[r2SCAN+rVV10] methylated amorphous SiO2 (a model of SiOCH), with 2.8 Si-CH3 and 1.4 OH per nm², reaction O-H* + Mo(MeCp)(CO)2(NO) → O-Mo(CO)2(NO)* + MeCpH (Mo(MeCp)(CO)2(NO) = dicarbonyl(methylcyclopentadienyl)(nitrosyl)molybdenum), 1.45 nm² cell (remark: one patch of a glass that a learned potential made; the slab may have a lower form): newly formed Mo-O bond length in the product = 1.93 angstrom